DFT results

Calculations on the reaction [C4H9S]* + Ru(EtCp)2 → EtCp* + [C4H9S]Ru(EtCp) (Ru(EtCp)2 = bis(ethylcyclopentadienyl)ruthenium) at a full inhibitor layer of butanethiol (bound by BuSH + OH* → C4H9S* + H2O; 3.0 per nm²) on monoclinic ZrO$_2$($\bar{1}$11), hydroxylated (4.5 bridging OH per nm²) (1.33 nm² cell) with HSE06-D3(BJ)//r2SCAN+rVV10 (remark: not checked against measurements) yield an overall reaction energy, separated reactants to separated products of 3.23 eV. With RPBE//r2SCAN+rVV10, we obtain for the reaction SiH3(NSi2H6) → SiH2(NSi2H6)* + H* on clean TiN(100) (1.16 nm² cell) (remark: not checked against measurements) an energy of the adsorbed products relative to the separated reactants of 0.91 eV. Calculations on the reaction AlF2I* → AlFI* + F* on Al/Ni-terminated NiAl(110) with RPBE//rev-vdW-DF2 (remark: this method puts whole depositions too far uphill; a bond is so stretched that an adsorbate may be little more than its pieces) yield a reaction energy at infinite separation of the adsorbed species of 0.53 eV. With rev-vdW-DF2, we obtain for the Co(PF$_2$)* ⟶ Co* + PF$_2$* dissociation on the mixed Al/Co-terminated (110) facet of CoAl (remark: this method puts whole depositions too far uphill; the program warned about an electronic state) a reaction energy at infinite separation of the adsorbed species of -0.61 eV.